{"formula": "K2Be5As4", "sg": "Cmcm, orthorhombic", "xc": "DFT-r2SCAN", "m*h,∥c [m_0]": 0.24, "m*h,a [m_0]": 0.67, "hole effective mass along the b axis [m_0]": 0.82}